Computed values

| Crystal | Space group | Theory | ρ_calc [g/cc] | Energy relative to competing phases [meV/atom] | E_coh [eV/atom] |
|---|---|---|---|---|---|
| triclinic AlO8RbW2 | P-1 | r2SCAN | 5.87 | 0 | 6.15 |